Relaxed structures from a DFT study of a free-standing (001) film of 6 cation layers cut from α-PbO2-type (Pbcn) GeO2; indexed on a 4.3 × 5.3 × 4.8 Å cell, 2×1 cell, with 2 HF taken up on each face per 46 Å² cell

They can include metastable forms, forms that only their symmetry keeps from distorting, and reference structures, such as a clean host or a free molecule. Many lattices were held, and may come from another functional. Learned potentials proposed many of the starting structures, and made any amorphous part.

A film (4 F, 24 Ge, 4 H and 48 O atoms), relaxed in r2SCAN+rVV10:
80
Lattice="8.6106 0 0 0 5.3237 0 0 0 29.1" pbc="T T F"
F 0.913 0.735 7.003
F 1.24 3.397 7.004
H 2.509 0.06 7.201
H 8.256 2.723 7.201
O 3.496 2.2 7.726
O 7.574 2.243 7.729
O 3.191 4.904 7.729
O 7.266 4.862 7.726
Ge 8.518 0.688 8.452
Ge 2.246 3.35 8.453
Ge 4.167 0.905 8.696
Ge 6.597 3.567 8.696
O 1.214 1.978 9.308
O 5.582 2.038 9.316
O 0.937 4.641 9.308
O 5.182 4.7 9.316
O 3.276 0.611 10.237
O 7.623 0.604 10.153
O 3.14 3.264 10.151
O 7.487 3.275 10.238
Ge 2.096 1.862 10.95
Ge 6.484 1.799 10.98
Ge 0.054 4.528 10.951
Ge 4.28 4.457 10.979
O 1.004 0.617 11.792
O 5.307 0.591 11.762
O 1.146 3.28 11.787
O 5.458 3.251 11.766
O 3.142 2.072 12.535
O 7.62 4.729 12.541
O 7.46 2.055 12.556
O 3.303 4.721 12.551
Ge 4.297 0.854 13.341
Ge 8.602 0.829 13.374
Ge 2.156 3.498 13.363
Ge 6.47 3.508 13.351
O 1.147 2.06 14.17
O 5.457 2.065 14.163
O 1.002 4.719 14.179
O 5.309 4.73 14.153
O 3.303 0.606 14.921
O 7.606 0.595 14.947
O 3.157 3.264 14.93
O 7.458 3.259 14.938
Ge 2.148 1.827 15.737
Ge 6.445 1.816 15.749
Ge 4.313 4.496 15.726
Ge 0.007 4.471 15.759
O 1.001 0.604 16.549
O 5.455 3.27 16.544
O 5.294 0.596 16.559
O 1.162 3.253 16.565
O 3.158 2.045 17.313
O 7.457 2.074 17.335
O 3.3 4.708 17.308
O 7.608 4.735 17.338
Ge 4.25 0.797 18.149
Ge 0.024 0.868 18.121
Ge 6.43 3.526 18.12
Ge 2.208 3.463 18.15
O 1.164 2.061 18.949
O 5.427 2.05 18.862
O 1.028 4.714 18.863
O 5.292 4.721 18.948
O 7.733 0.626 19.785
O 3.367 0.684 19.792
O 3.089 3.347 19.792
O 7.332 3.287 19.785
Ge 6.317 1.759 20.404
Ge 0.137 4.421 20.404
Ge 2.057 1.975 20.647
Ge 4.396 4.637 20.648
O 1.113 0.421 21.371
O 5.648 0.463 21.374
O 0.807 3.126 21.374
O 5.34 3.082 21.371
H 4.658 2.603 21.899
H 1.796 5.265 21.899
F 3.064 1.929 22.096
F 3.39 4.591 22.097

A film (4 F, 24 Ge, 4 H and 48 O atoms), relaxed in r2SCAN+rVV10:
80
Lattice="8.6106 0 0 0 5.3237 0 0 0 29.1" pbc="T T F"
F 0.908 0.738 7.013
F 1.238 3.4 7.013
H 2.503 0.066 7.212
H 8.253 2.727 7.211
O 3.495 2.206 7.736
O 7.571 2.248 7.739
O 3.186 4.91 7.74
O 7.262 4.867 7.736
Ge 8.513 0.693 8.462
Ge 2.242 3.355 8.463
Ge 4.163 0.909 8.706
Ge 6.593 3.571 8.706
O 1.213 1.983 9.317
O 5.579 2.043 9.326
O 0.935 4.645 9.317
O 5.178 4.704 9.326
O 3.274 0.617 10.248
O 7.621 0.608 10.162
O 3.138 3.27 10.162
O 7.485 3.279 10.247
Ge 6.482 1.803 10.989
Ge 2.096 1.869 10.959
Ge 0.054 4.53 10.96
Ge 4.278 4.463 10.99
O 1.004 0.622 11.798
O 5.305 0.595 11.773
O 1.146 3.283 11.8
O 5.456 3.256 11.775
O 3.142 2.074 12.548
O 7.62 4.735 12.547
O 7.46 2.061 12.564
O 3.303 4.723 12.563
Ge 8.605 0.837 13.376
Ge 4.296 0.856 13.354
Ge 2.16 3.497 13.38
Ge 6.47 3.515 13.359
O 1.149 2.061 14.188
O 5.456 2.069 14.172
O 1.005 4.725 14.181
O 5.309 4.733 14.164
O 3.303 0.604 14.936
O 7.605 0.6 14.946
O 7.459 3.268 14.942
O 3.157 3.265 14.951
Ge 4.318 4.495 15.742
Ge 2.147 1.814 15.763
Ge 6.448 1.821 15.754
Ge 0.008 4.487 15.752
O 0.993 0.592 16.573
O 5.298 0.596 16.568
O 1.155 3.268 16.563
O 5.46 3.272 16.557
O 3.161 2.06 17.329
O 7.465 2.061 17.324
O 3.301 4.731 17.334
O 7.604 4.73 17.338
Ge 2.163 3.512 18.129
Ge 6.467 3.509 18.128
Ge 4.28 0.813 18.163
Ge 8.584 0.816 18.164
O 1.157 2.038 18.869
O 5.462 2.037 18.868
O 1.004 4.712 18.957
O 5.309 4.711 18.956
O 3.115 3.289 19.741
O 7.419 3.288 19.741
O 3.434 0.684 19.853
O 7.738 0.684 19.852
Ge 2.028 1.869 20.446
Ge 6.333 1.87 20.446
Ge 0.114 4.405 20.613
Ge 4.419 4.406 20.614
O 1.029 3.039 21.35
O 5.334 3.039 21.349
O 1.333 0.44 21.399
O 5.639 0.44 21.399
H 2.078 5.236 21.805
H 6.384 5.235 21.804
F 3.432 4.575 22.087
F 7.738 4.575 22.086

A film (4 F, 24 Ge, 4 H and 48 O atoms), relaxed in r2SCAN+rVV10:
80
Lattice="8.6106 0 0 0 5.3237 0 0 0 29.1" pbc="T T F"
F 0.916 0.736 7.002
F 1.244 3.398 7.002
H 2.511 0.063 7.2
H 8.259 2.725 7.2
O 3.5 2.202 7.725
O 7.577 2.245 7.728
O 3.193 4.907 7.728
O 7.269 4.864 7.725
Ge 8.521 0.69 8.451
Ge 2.249 3.352 8.452
Ge 4.17 0.906 8.695
Ge 6.6 3.569 8.696
O 1.218 1.981 9.307
O 5.585 2.039 9.315
O 0.941 4.642 9.307
O 5.184 4.702 9.315
O 3.279 0.615 10.237
O 7.626 0.605 10.15
O 3.143 3.268 10.152
O 7.49 3.275 10.237
Ge 2.101 1.866 10.95
Ge 0.058 4.527 10.949
Ge 6.485 1.797 10.978
Ge 4.281 4.463 10.979
O 1.008 0.619 11.788
O 5.307 0.591 11.766
O 1.15 3.281 11.789
O 5.458 3.253 11.761
O 3.144 2.07 12.539
O 7.623 4.734 12.535
O 7.462 2.059 12.551
O 3.305 4.72 12.555
Ge 6.468 3.515 13.34
Ge 8.607 0.835 13.366
Ge 4.295 0.851 13.352
Ge 2.162 3.495 13.369
O 1.15 2.06 14.176
O 5.458 2.07 14.155
O 1.006 4.723 14.171
O 5.31 4.727 14.161
O 3.306 0.601 14.936
O 7.609 0.603 14.936
O 3.159 3.258 14.938
O 7.464 3.267 14.922
Ge 6.457 1.84 15.731
Ge 0.005 4.483 15.742
Ge 4.323 4.471 15.743
Ge 2.144 1.818 15.752
O 5.311 0.61 16.534
O 0.997 0.592 16.565
O 1.154 3.267 16.553
O 5.474 3.257 16.567
O 7.457 2.036 17.325
O 3.156 2.09 17.325
O 3.307 4.737 17.316
O 7.606 4.7 17.32
Ge 8.573 0.792 18.139
Ge 4.326 0.877 18.088
Ge 2.148 3.534 18.133
Ge 6.511 3.454 18.181
O 1.12 2.064 18.868
O 5.324 4.72 18.856
O 5.443 2.065 18.965
O 0.982 4.7 18.95
O 3.335 0.637 19.672
O 7.679 0.632 19.779
O 3.07 3.311 19.835
O 7.376 3.291 19.814
Ge 2.005 1.749 20.403
Ge 4.426 4.572 20.415
Ge 6.38 1.759 20.611
Ge 0.087 4.584 20.658
O 5.303 0.498 21.34
O 1.341 0.437 21.361
O 1.043 3.05 21.389
O 5.169 3.231 21.435
H 0.353 2.566 21.904
H 5.795 3.701 22.026
F 7.335 1.944 22.085
F 7.707 4.558 22.098
